DFT results

## clean Ge(001)-(2×1) surface, reaction Si2H6(g) → Si2H5* + H* (dissociative adsorption) at neighbouring atoms of two dimers in one row (bare Ge and bare Ge), A = 2.56 nm² per surface cell
r2SCAN+rVV10 results
d(Si–Ge) at the TS (bond formed): 2.73 angstrom
d(H–Ge) at the TS (bond formed): 1.80 angstrom
transition-state interatomic distance of the Si–H bond broken in the reaction: 1.75 angstrom
lower bound on the imaginary mode frequency at the first-order saddle point: 231 cm-1